- α-Al2O3 (R-3c), Ru on Al's site, charge -2, spin 1/2, about C1 symmetry, nucleus: Ru with 6 O at 2.10 to 2.30 Å, part of the defect and with the most spin: HSE06 (remark: transition-metal guests' couplings missed their lab check; this charge is never the stable one; the orbital term is left out, and may be large) ¹⁰¹Ru isotropic hyperfine constant 56.7 MHz, axial HFC constant b for Ru-101 (A_parallel = a + 2b) -36.1 MHz